Relaxed structures from a DFT study of Ge on P's site at the In core of the 30° Shockley partial in InP (F-43m)

They can include metastable forms and reference structures, such as a clean host or a free molecule. Learned potentials proposed many of the starting structures, and made any amorphous part.

The defect in the dipole's cell (GeIn288P287, net moment 1 μB), relaxed in r2SCAN:
576
Lattice="22.3452 -20.4671 0.9988 21.172 20.4671 -0.9253 0 0 16.707" pbc="T T T"
P 13.013 9.775 -0.395
P 27.511 9.78 -0.255
In 15.434 10.635 -0.275
In 29.907 10.643 -0.339
P 15.466 13.197 -0.255
P 17.895 6.387 -0.226
P 25.14 6.374 -0.193
In 20.313 7.228 -0.19
In 27.543 7.226 -0.249
P 20.284 9.783 -0.207
In 22.697 10.629 -0.202
P 22.7 13.186 -0.163
In 17.889 14.042 -0.173
In 25.104 14.037 -0.198
In 25.213 3.819 -0.129
P 17.978 16.601 -0.075
P 25.134 16.592 -0.114
In 20.396 17.47 -0.055
In 15.861 0.441 0.035
In 22.939 0.412 0.027
P 13.523 -0.481 0.14
In 27.972 -2.987 0.247
In 13.549 -3.035 0.293
P 32.972 -3.746 0.404
In 11.177 -6.567 0.485
In 32.958 -6.326 0.481
P 11.228 -4.052 0.494
P 8.738 -7.283 0.621
In 6.349 -3.006 0.739
In 35.413 -2.943 0.843
P 6.395 -0.443 0.874
In 4.061 0.471 0.994
P 42.952 -0.437 1.094
In 40.553 0.425 1.156
P 4.41 3.005 1.245
P 35.615 -0.398 1.261
In 6.862 3.836 1.305
P 6.924 6.391 1.42
In 35.925 3.895 1.519
P 9.977 -0.638 1.632
P 35.969 6.444 1.559
In 9.363 7.209 1.617
P 11.895 2.92 1.718
P 33.523 3.124 1.691
In 31.144 7.287 1.707
P 31.131 9.832 1.732
In 11.8 10.67 1.667
In 14.306 3.822 1.846
P 14.249 6.376 1.768
P 28.758 6.398 1.834
P 16.656 9.787 1.823
In 26.309 10.63 1.841
In 28.815 3.84 1.905
P 21.525 6.376 1.905
In 16.67 7.23 1.852
In 23.934 7.224 1.896
P 23.904 9.78 1.883
In 19.074 10.633 1.881
P 19.094 13.191 1.918
P 26.306 13.185 1.875
In 21.507 14.045 1.934
P 31.263 -0.456 1.993
P 19.184 2.974 1.955
P 26.422 2.971 1.964
In 21.596 3.822 1.972
P 21.574 16.603 2.028
In 23.982 17.471 2
P 24.169 -0.442 2.117
In 12.246 0.41 2.144
In 19.349 0.426 2.136
In 26.568 0.416 2.083
In 21.937 -16.618 2.247
P 16.948 -0.429 2.185
P 19.528 -17.482 2.294
P 22.007 -14.06 2.334
In 24.424 -13.208 2.34
In 21.995 -6.393 2.34
P 21.918 -3.838 2.267
In 17.101 -2.982 2.298
In 24.329 -2.994 2.278
In 33.509 0.653 2.324
In 17.202 -13.19 2.397
P 24.447 -10.65 2.371
P 17.202 -10.637 2.426
In 19.611 -9.793 2.376
In 26.869 -9.805 2.416
P 19.582 -7.238 2.358
P 26.857 -7.246 2.385
In 14.753 -6.404 2.447
P 14.708 -3.848 2.408
P 29.226 -3.837 2.362
In 31.652 -2.964 2.41
In 29.283 -6.396 2.457
In 9.965 -3.102 2.477
P 31.73 -10.684 2.561
In 12.375 -9.818 2.567
P 12.357 -7.268 2.609
P 34.166 -7.224 2.604
In 7.534 -6.436 2.718
In 36.599 -6.402 2.825
P 7.563 -3.885 2.776
In 7.827 0.432 2.803
P 36.662 -3.84 2.918
In 39.107 -3.012 3.014
P 2.971 -0.436 3.099
P 39.366 -0.459 3.232
In 0.581 0.437 3.156
In 36.975 0.373 3.333
P 8.137 2.931 3.376
P 37.098 2.959 3.566
In 10.595 3.727 3.745
P 10.586 6.31 3.728
In 34.773 7.273 3.664
In 32.375 3.983 3.809
P 32.346 6.511 3.798
In 13.004 7.212 3.836
P 13.009 9.783 3.775
In 29.926 10.656 3.834
In 27.551 7.245 3.923
P 27.523 9.799 3.921
In 15.433 10.636 3.902
P 15.458 13.199 3.926
P 15.529 2.964 3.97
P 30.032 2.969 3.97
In 17.954 3.817 4.028
In 25.216 3.825 4.045
P 17.889 6.373 3.952
P 25.15 6.381 3.983
In 20.307 7.222 3.988
P 20.288 9.78 3.969
In 22.7 10.634 3.975
P 22.718 13.193 4.011
In 17.882 14.04 4.008
In 25.125 14.053 3.978
In 30.12 0.388 4.12
P 22.814 2.972 4.069
P 17.949 16.599 4.108
P 25.198 16.615 4.058
In 20.368 17.463 4.123
P 27.731 -0.453 4.206
P 20.584 -0.437 4.212
In 15.663 0.421 4.236
In 22.978 0.42 4.198
P 23.131 -17.473 4.333
In 25.553 -16.61 4.339
In 20.713 -2.989 4.349
In 18.319 -16.627 4.392
P 25.63 -14.054 4.433
In 20.799 -13.207 4.428
P 23.208 -7.242 4.436
In 18.378 -6.395 4.449
P 18.313 -3.841 4.381
P 25.558 -3.846 4.38
In 27.979 -2.999 4.424
P 13.222 -0.437 4.369
P 18.39 -14.064 4.471
In 28.056 -13.206 4.5
P 20.814 -10.648 4.462
P 28.093 -10.645 4.517
In 16.002 -9.798 4.526
In 23.23 -9.799 4.456
P 15.975 -7.247 4.519
In 25.63 -6.402 4.463
P 32.991 -3.734 4.549
In 13.476 -2.987 4.475
P 13.601 -10.653 4.622
In 30.523 -9.794 4.63
P 30.534 -7.221 4.569
In 11.114 -6.358 4.671
In 32.958 -6.319 4.663
P 11.059 -3.768 4.688
P 8.734 -7.258 4.797
In 6.439 -2.998 4.906
In 35.456 -2.984 5.02
P 6.739 -0.438 4.996
In 4.293 0.43 5.133
In 33.588 0.646 5.138
P 42.882 -0.443 5.288
In 40.492 0.427 5.365
P 4.447 2.984 5.409
P 35.835 -0.476 5.47
In 6.886 3.82 5.462
P 6.935 6.381 5.584
In 35.955 3.899 5.669
P 35.979 6.446 5.738
In 9.367 7.209 5.786
In 11.799 10.673 5.842
P 11.842 2.884 5.924
P 33.57 3.099 5.867
P 14.235 6.351 5.942
In 31.14 7.294 5.905
P 31.129 9.837 5.915
In 14.276 3.789 6.031
In 28.812 3.84 6.033
P 28.755 6.398 6.004
In 16.659 7.215 6.026
P 16.652 9.775 5.995
In 26.307 10.626 6.018
P 19.189 2.975 6.129
P 26.42 2.971 6.137
In 21.6 3.823 6.147
P 21.526 6.377 6.081
In 23.935 7.223 6.069
P 23.901 9.779 6.06
In 19.072 10.625 6.054
P 19.099 13.184 6.088
P 26.299 13.179 6.059
In 21.511 14.043 6.104
P 31.469 -0.383 6.196
P 21.586 16.602 6.185
In 23.991 17.479 6.154
P 16.969 -0.438 6.283
P 24.157 -0.443 6.31
In 19.363 0.425 6.271
In 26.552 0.416 6.286
In 21.925 -16.614 6.426
P 21.919 -3.838 6.449
P 19.515 -17.481 6.47
P 22.002 -14.056 6.511
In 24.417 -13.197 6.518
P 24.448 -10.64 6.547
P 19.582 -7.236 6.542
In 21.995 -6.393 6.521
P 14.708 -3.857 6.535
P 29.256 -3.814 6.531
In 17.1 -2.989 6.456
In 24.331 -2.995 6.452
In 17.21 -13.186 6.572
P 17.204 -10.634 6.61
In 19.613 -9.791 6.556
In 26.873 -9.794 6.597
P 26.868 -7.234 6.563
In 14.758 -6.411 6.605
In 29.296 -6.378 6.641
In 31.684 -2.918 6.569
In 12.104 0.402 6.564
P 31.731 -10.685 6.737
In 12.374 -9.821 6.701
P 12.359 -7.274 6.698
P 34.162 -7.22 6.782
In 7.527 -6.45 6.905
In 9.928 -3.101 6.917
In 36.597 -6.409 7.016
P 7.53 -3.904 6.998
P 36.652 -3.849 7.124
In 39.09 -3.001 7.204
P 3.007 -0.426 7.187
In 7.682 0.448 7.229
In 0.611 0.438 7.274
P 39.312 -0.444 7.458
In 36.925 0.457 7.58
P 8.091 2.965 7.578
P 9.933 -0.629 7.742
P 37.104 3.01 7.753
In 34.764 7.289 7.834
In 10.562 3.744 7.941
P 10.576 6.319 7.906
P 13.014 9.771 7.94
In 32.368 3.9 7.955
P 32.359 6.454 7.969
In 13.001 7.205 8.007
In 29.907 10.643 8.013
P 15.556 2.973 8.143
P 30 3.017 8.137
P 17.894 6.388 8.128
In 27.543 7.225 8.099
P 20.284 9.783 8.148
P 27.511 9.78 8.098
In 15.435 10.629 8.076
P 15.471 13.189 8.103
In 30.193 0.476 8.231
P 22.809 2.967 8.247
In 17.968 3.837 8.199
In 25.213 3.82 8.22
P 25.14 6.375 8.16
In 20.312 7.229 8.163
In 22.696 10.63 8.152
P 22.7 13.186 8.191
In 17.892 14.038 8.178
In 25.104 14.038 8.156
P 25.134 16.593 8.239
P 17.989 16.597 8.261
In 20.404 17.468 8.289
P 20.536 -0.432 8.395
P 27.805 -0.434 8.36
In 15.86 0.441 8.389
In 22.941 0.413 8.381
P 23.142 -17.473 8.497
In 25.564 -16.612 8.497
P 25.566 -3.837 8.549
In 20.701 -2.985 8.525
P 13.523 -0.481 8.494
In 18.338 -16.616 8.577
P 25.634 -14.056 8.598
In 20.804 -13.203 8.608
P 20.82 -10.645 8.639
In 23.234 -9.796 8.635
P 23.216 -7.239 8.612
In 18.364 -6.389 8.628
In 25.637 -6.394 8.64
P 18.293 -3.833 8.56
In 13.549 -3.035 8.647
In 27.988 -2.989 8.59
P 18.395 -14.057 8.65
In 28.063 -13.218 8.668
P 28.095 -10.654 8.692
In 15.987 -9.791 8.703
P 15.955 -7.236 8.7
P 30.533 -7.226 8.749
P 32.961 -3.736 8.705
P 13.575 -10.624 8.798
In 30.523 -9.798 8.809
In 11.176 -6.567 8.838
P 11.227 -4.052 8.849
In 32.957 -6.321 8.851
P 8.737 -7.283 8.974
In 6.349 -3.005 9.092
In 35.407 -2.975 9.21
P 6.395 -0.443 9.226
In 4.061 0.469 9.346
P 42.965 -0.44 9.451
In 40.571 0.425 9.517
P 35.655 -0.42 9.631
P 4.408 3.003 9.598
In 6.861 3.833 9.658
P 6.922 6.387 9.774
In 35.957 3.91 9.862
P 35.973 6.454 9.908
P 9.976 -0.638 9.985
In 9.361 7.204 9.97
In 11.804 10.654 10.008
P 11.893 2.92 10.071
P 33.545 3.147 10.072
P 14.246 6.378 10.118
In 31.142 7.29 10.057
P 31.13 9.834 10.085
In 14.304 3.824 10.198
In 28.809 3.841 10.24
P 28.757 6.397 10.183
In 16.668 7.23 10.206
In 23.933 7.225 10.248
P 16.653 9.786 10.179
P 23.902 9.781 10.237
In 19.071 10.634 10.235
In 26.308 10.63 10.193
P 26.305 13.185 10.229
P 19.182 2.975 10.309
P 26.42 2.969 10.313
In 21.594 3.823 10.324
P 21.523 6.377 10.259
P 19.092 13.192 10.273
In 21.505 14.045 10.288
P 31.281 -0.433 10.376
In 26.576 0.414 10.431
P 21.573 16.603 10.38
In 23.981 17.469 10.354
P 16.947 -0.428 10.539
P 24.176 -0.442 10.466
In 12.245 0.41 10.497
In 19.347 0.426 10.489
In 33.533 0.661 10.514
P 19.537 -17.481 10.646
In 21.944 -16.617 10.6
P 21.927 -3.836 10.617
In 24.342 -2.995 10.626
P 22.008 -14.059 10.687
In 17.209 -13.185 10.748
In 24.425 -13.208 10.693
P 24.447 -10.649 10.724
In 19.614 -9.79 10.728
P 19.584 -7.236 10.711
P 26.861 -7.244 10.739
In 21.998 -6.391 10.693
P 29.227 -3.827 10.693
In 17.102 -2.981 10.653
P 17.204 -10.633 10.779
In 26.869 -9.803 10.771
In 14.753 -6.404 10.801
In 29.289 -6.388 10.823
P 14.708 -3.848 10.762
In 9.964 -3.102 10.831
In 31.667 -2.962 10.77
P 31.729 -10.693 10.916
In 12.374 -9.816 10.919
P 34.171 -7.257 10.948
P 12.357 -7.267 10.963
In 7.532 -6.435 11.07
P 7.561 -3.884 11.13
In 36.591 -6.402 11.177
In 7.826 0.431 11.157
P 36.696 -3.842 11.266
In 39.124 -3.022 11.352
P 2.976 -0.438 11.454
In 0.587 0.435 11.513
P 39.373 -0.464 11.586
In 37.004 0.414 11.686
P 8.136 2.929 11.73
P 37.119 2.985 11.915
In 34.776 7.274 12.017
In 10.594 3.726 12.098
P 10.586 6.307 12.082
P 13.006 9.778 12.129
In 32.344 3.995 12.163
P 32.345 6.518 12.15
In 13.003 7.211 12.189
In 29.923 10.66 12.185
P 15.527 2.968 12.324
P 30.01 2.989 12.324
P 17.887 6.374 12.306
P 25.148 6.381 12.334
In 20.305 7.224 12.342
In 27.549 7.244 12.273
P 20.285 9.781 12.324
P 27.522 9.798 12.273
In 15.426 10.64 12.257
In 22.698 10.634 12.329
P 15.453 13.202 12.281
In 25.123 14.053 12.332
P 22.812 2.97 12.419
In 17.953 3.818 12.382
In 25.212 3.825 12.394
P 22.715 13.194 12.366
In 17.876 14.043 12.362
P 25.194 16.614 12.414
In 22.977 0.418 12.545
In 30.101 0.418 12.484
P 17.951 16.602 12.462
In 20.369 17.46 12.478
P 27.729 -0.457 12.556
P 20.582 -0.438 12.562
In 15.662 0.424 12.59
P 23.131 -17.475 12.688
In 18.343 -16.614 12.746
In 25.552 -16.614 12.693
P 18.317 -3.841 12.733
P 25.563 -3.844 12.732
In 20.719 -2.99 12.7
P 13.222 -0.436 12.722
P 18.395 -14.055 12.825
P 25.625 -14.06 12.787
In 20.804 -13.202 12.782
P 20.815 -10.644 12.815
In 23.231 -9.797 12.81
P 23.209 -7.241 12.789
In 18.379 -6.394 12.802
In 25.631 -6.401 12.816
In 13.476 -2.986 12.829
In 27.993 -3.008 12.773
In 28.05 -13.216 12.854
P 28.082 -10.66 12.87
In 16.003 -9.797 12.879
P 30.53 -7.251 12.921
P 15.975 -7.246 12.872
Ge 32.999 -3.731 12.89
P 13.601 -10.652 12.975
In 30.508 -9.808 12.983
In 11.114 -6.358 13.025
In 32.96 -6.327 13.012
P 11.059 -3.767 13.042
P 8.733 -7.255 13.15
In 6.436 -2.998 13.261
In 35.448 -2.986 13.367
P 6.74 -0.439 13.351
In 4.294 0.428 13.49
P 42.884 -0.445 13.643
In 40.496 0.429 13.719
In 33.549 0.641 13.686
P 35.819 -0.442 13.784
P 4.447 2.982 13.765
In 6.885 3.817 13.816
P 6.934 6.377 13.937
In 35.966 3.902 14.021
P 35.976 6.448 14.092
In 9.366 7.206 14.141
P 33.562 3.12 14.206
In 11.803 10.661 14.206
P 11.842 2.885 14.279
P 14.232 6.355 14.301
In 31.134 7.301 14.258
P 31.128 9.843 14.266
In 14.275 3.793 14.387
In 28.795 3.848 14.399
P 21.526 6.376 14.434
P 28.751 6.403 14.358
In 16.656 7.218 14.381
In 23.935 7.222 14.423
P 16.648 9.778 14.351
P 23.901 9.778 14.413
In 19.069 10.628 14.409
In 26.307 10.624 14.371
P 19.095 13.187 14.443
P 26.299 13.178 14.412
P 19.19 2.975 14.482
P 26.409 2.969 14.489
In 21.601 3.821 14.5
In 21.508 14.044 14.459
P 21.579 16.603 14.546
In 23.987 17.478 14.511
P 16.969 -0.438 14.635
P 31.404 -0.392 14.564
In 19.363 0.425 14.623
In 26.537 0.414 14.633
P 24.147 -0.447 14.658
P 19.518 -17.479 14.828
In 21.928 -16.614 14.782
P 21.922 -3.84 14.803
In 17.102 -2.989 14.808
In 24.336 -2.999 14.806
P 22.002 -14.056 14.866
In 17.21 -13.186 14.927
In 24.417 -13.198 14.872
P 24.445 -10.642 14.902
In 19.613 -9.791 14.909
In 26.87 -9.796 14.949
P 19.581 -7.237 14.896
P 26.866 -7.237 14.916
In 21.995 -6.394 14.874
P 14.709 -3.857 14.888
P 29.225 -3.813 14.908
In 31.671 -2.956 14.934
In 12.105 0.403 14.918
P 17.203 -10.633 14.964
In 14.758 -6.411 14.958
In 29.297 -6.378 14.979
P 31.731 -10.692 15.089
In 12.375 -9.822 15.056
P 12.36 -7.275 15.051
P 34.166 -7.249 15.139
In 7.527 -6.451 15.26
In 9.928 -3.101 15.271
In 36.583 -6.393 15.365
P 7.53 -3.904 15.352
P 36.669 -3.828 15.477
P 3.006 -0.427 15.543
In 39.095 -3 15.564
In 0.609 0.437 15.63
In 7.682 0.447 15.585
P 39.29 -0.437 15.797
In 36.901 0.476 15.936
P 8.092 2.965 15.933
P 9.933 -0.629 16.096
P 37.098 3.024 16.113
In 34.762 7.286 16.195
In 10.563 3.745 16.296
In 32.35 3.908 16.321
P 10.577 6.32 16.262
P 32.354 6.46 16.315
In 13.001 7.209 16.37
P 15.557 2.973 16.497
P 29.984 3.022 16.496
In 30.153 0.479 16.603
P 22.809 2.966 16.601
In 17.969 3.836 16.553
P 20.534 -0.433 16.748
P 27.772 -0.435 16.71
P 23.141 -17.474 16.854
In 18.335 -16.612 16.932
In 25.564 -16.613 16.852
P 18.293 -3.834 16.912
P 25.554 -3.84 16.916
In 20.7 -2.986 16.877
P 18.394 -14.054 17.005
P 25.634 -14.056 16.952
In 20.803 -13.202 16.962
In 28.063 -13.219 17.02
P 28.094 -10.655 17.043
P 20.818 -10.645 16.993
In 23.233 -9.797 16.989
P 23.214 -7.241 16.966
In 18.364 -6.39 16.981
In 25.634 -6.397 16.99
In 15.986 -9.793 17.058
P 15.955 -7.237 17.053
P 30.532 -7.227 17.096
P 13.575 -10.626 17.152
In 30.522 -9.798 17.154
